crystal, symmetry, case, expt., theory, remark, work function φ [eV]
SnRh2, "Pnma, orthorhombic", "(010) surface, 4.2 Å thick film", -, r²SCAN, -, 4.7
rokühnite (H4FeO2Cl2), -, "(110) surface, 11.5 Å thick film", -, PBE, -, 4.2
hexagonal close-packed yttrium, -, "(11-20) surface, 10.8 Å thick film", Y (P63/mmc): work function 3.07 eV (thermionic), PBE, -, 3.0
NiPdSi2, "Pmn21, orthorhombic", "(100) surface, 10.2 Å thick film", -, LDA, -, 4.8
cobalt disilicide, -, "(111) thin film, ca. 12 Å thick", -, PBE, -, 5.0
Ti2Si3Ge, C2, "(100) surface, 6.4 Å film", -, PBE, -, 4.2
NiPd5, "P-3m1, trigonal", "(10-10) surface, 7.2 Å thick film", -, PBE, -, 5.0
molybdenum disulphide, -, "P dopant on a S site in a sheet, 12.5% P doping", -, PBE, -, 6.0
Al2CuCo, "P4/mmm, tetragonal", "(110) surface, 12.2 Å thick film", -, vdW-DF-cx, -, 4.9
NiPdGeSi, -, "(100) thin film, ≈8-Å-thick layer with the outermost Ge substituted by Ta, indices in the ordered crystal's lattice basis", -, r²SCAN, -, 4.4
Al3Cu, "P-3m1, trigonal", "(10-10) surface, 9.6 Å thick film", -, PBEsol, -, 4.1
CuCo, "P2/m, monoclinic", "(001) surface, 12.1 Å thick film", -, r²SCAN, -, 4.9
silver diphosphide, "P21/c, monoclinic", "(001) surface, 3.6 Å thick film", -, PBEsol, -, 5.1
AuPd, -, "(001) thin film, around 12 Å thick, {111} surface in the parent cubic setting, substitutional Ni on the outermost Pd sites", -, PBEsol, -, 5.3
Ag3Li, "I4/mmm, tetragonal", "(100) surface, 8.0 Å thick film", -, WC, -, 3.9
LaAlGe, -, "(110) film, about 8 Å thick", -, LDA, -, 3.7
FeNi3, "Pmmn, orthorhombic", "(100) surface, 8.0 Å thick film", -, PBEsol, -, 5.2
NiRuSi2, "Pmn21, orthorhombic", "(100) surface, 9.0 Å thick film", -, PBEsol, -, 4.8
Al2ZnNiZr2, "C2/m, monoclinic", "(010) surface, 7.6 Å thick film", -, vdW-DF-C09, -, 3.8
YN, -, "(001) film, about 7 Å thick, with In for the outermost Y", -, r²SCAN, doubtful, 4.9
VMo4, Fmmm, "(010) surface, 8.9 Å film", -, PBE, -, 4.6
ordered In0.5Ga0.5Bi, "P-4m2, tetragonal", "(001) surface, 14.3 Å thick film", -, vdW-DF-cx, -, 4.4
Cr3B4, Immm, "(100) surface, 7.3 Å film", Cr3B4 (Immm): work function 3.14 eV (298 K), LDA, doubtful, 4.7
MoW2Si6, "C2/m, monoclinic", "(100) surface, 15.6 Å thick film", -, PBEsol, -, 4.5